DFT results

[PET-OMat-S (machine-learned potential)] Au2CuPt6La3 (C2/m) (remark: doubtful): energy of mixing from LaPt2Au and LaPt2Cu in the P4/mmm structure = 2.686 meV/atom